Computed values

Task: estimate the r2SCAN with spin-orbit coupling result for Pd₄Rh₅Ti₂Mg in Pmm2.
Answer: r2SCAN mean spin splitting at EF 17 meV